First-principles data

rVV10 predicts that a sheet of InAlSe3 [R3m] (1 layer) has a reciprocal of the direction-averaged inverse hole effective mass of 0.501 m0.
r²SCAN predicts that H6 K3 Sc1 [No. 12] has a reciprocal of the direction-averaged inverse hole effective mass of 1.887 m0.
SCAN+rVV10 gives Rb2SrSnTe4 [I-42m] (remark: doubtful) a reciprocal of the direction-averaged inverse hole effective mass of 1.263 m0.
rev-vdW-DF2 predicts that a 2D form of Sc₂S₃ (scandium(III) sulfide) [No. 164] (3 layers) has a reciprocal of the direction-averaged inverse hole effective mass of 1.137 m0.
PBEsol predicts that Ba5 Lu4 O10 Sr1 Te2 [No. 107] (remark: doubtful) has a reciprocal of the direction-averaged inverse hole effective mass of 0.634 m0.
mTASK gives AgBS2 [P21] (remark: doubtful) a reciprocal of the direction-averaged inverse hole effective mass of 1.387 m0.
HSE06 predicts that K2SrCr2O8 [R-3m] (remark: doubtful) has a reciprocal of the direction-averaged inverse hole effective mass of 2.723 m0.
PBEsol+D3 gives In2 O5 Zn2 [No. 160] (remark: doubtful) a reciprocal of the direction-averaged inverse hole effective mass of 1.934 m0.
GLLB-SC gives a 2D form of Janus SnSSe [No. 156] (3 layers) a reciprocal of the direction-averaged inverse hole effective mass of 0.440 m0.
SCAN+rVV10 predicts that Cl4 Cs2 I2 Sn1 [No. 139] has a reciprocal of the direction-averaged inverse hole effective mass of 1.319 m0.
LDA predicts that H1 I2 Sc1 [No. 63] has a reciprocal of the direction-averaged inverse hole effective mass of 1.043 m0.
PBEsol predicts that BaMgZr2O6 [I-42m] has a reciprocal of the direction-averaged inverse hole effective mass of 1.268 m0.